{"compound": "monoclinic ZrO2", "space_group": "P21/c", "system": "N-Ga pair (N_O–Ga_Zr), charge +3, spin 1/2, on the O site with 3 Zr at a mean 2.09 Å, about C1 symmetry, nucleus: Zr with 7 O at 2.03 to 2.43 Å, 3.44 Å from the atom with the most spin", "method": "HSE06", "remark": "the isotropic part lacks core polarization", "b(⁹¹Zr) (axial hf coupling, A∥ = a + 2b) [MHz]": -1.12}
{"compound": "ordered Hf0.5Zr0.5O2", "space_group": "Pc", "system": "H-Mg pair (H_i–Mg_Hf), polar orthorhombic phase, Hf and Zr in alternate (001) planes, charge 0, spin 1/2, about C1 symmetry, nucleus: Zr with 7 O at 2.02 to 2.28 Å, 2.27 Å from the atom with the most spin", "method": "DD-PBE0 on HSE06 geometries", "remark": "this charge is never the stable one; the isotropic part lacks core polarization", "b(⁹¹Zr) (axial hf coupling, A∥ = a + 2b) [MHz]": 0.25}